First-principles data

When NdY3S6 (P21/m) is calculated with r2SCAN (remark: doubtful: it includes the strain energy of another functional's geometry), the ΔEf is -2.43 eV atom⁻¹.
We ran PBEsol on O substituting for N (O_N) (site 2 of 4) in HfZr6N7 (I4/mmm, no. 139) (dopant: O, 7.14%) and found that its near-Fermi-level density of states (DOS, window half-width ≈ 0.4 eV) is 0.333 states/eV per atom.
When a (100)-oriented surface of KCaAs (P4/nmm, no. 129) (d_slab = 7.6 Å) is calculated with r²SCAN+D3(BJ) (remark: doubtful: it includes the strain energy of another functional's geometry), the γ_surf is 0.64 J m⁻².
When Ca3Mg2Ga4 (C2/m, no. 12) is calculated with HSE06 (remark: doubtful: it includes the strain energy of another functional's geometry), the ΔEf is -0.37 eV atom⁻¹.
We ran PBEsol on a neutral vacant Ga site (Va_Ga) in HfGaS (P4/nmm, no. 129) (24-atom supercell) and found that its near-Fermi-level density of states (DOS, window half-width ≈ 0.4 eV) is 0.353 states/eV per atom.
We ran rMS-RPBEl on a (10-11)-oriented surface of strontium monoxide (SrO) (P6_3/mmc, no. 194) (d_slab = 6.0 Å) and found that its electron affinity is 2.09 eV. Experiment gives SrO (Fm-3m) an electron affinity of 1 eV.
We ran LDA on a (100)-oriented surface of Cs2Rb2OAt2 (I4/mmm, no. 139) (d_slab = 8.5 Å) (remark: doubtful: it includes the strain energy of another functional's geometry) and found that its γ_surf is 0.23 J m⁻².
When neutral antisite Mn on the W sublattice (Mn_W) (site 1 of 2) in Mn3WO6 (R-3, no. 148) (40-atom supercell) is calculated with r²SCAN+rVV10 (remark: not the ground state), the total spin moment per cell is 61 μB and the maximum spin magnetic moment on a single atom is 4.225 μB.
We ran PBEsol on FeCoNi3 (Cmcm, no. 63) and found that its lowest optical phonon frequency at Γ (imaginary shown as negative) is 138.8 cm-1.
When Cu substituting for Cd in CdHg3STe3 (R3m) (1 in 4) is calculated with r2SCAN, the cell length a is 8.974 angstrom, the c lattice constant is 11.03 angstrom, the mean distance between the dopant and its 4 nearest neighbours is 2.514 angstrom and the change in average atomic volume is -2.430 %.
We ran r²SCAN+SOC on a neutral vacant As site (Va_As) (site 5 of 5) in In7GaAs5Sb3 (Pm, no. 6) (supercell size: 32 atoms, reference: pure elements) (remark: doubtful: it includes the strain energy of another functional's geometry) and found that its formation energy E_f is 2.62 eV.
When a (110)-oriented surface of wolframite-type scandium orthotantalate (d_slab = 3.7 Å) is calculated with HSE06, the calculated band gap Eg is 5.33 eV.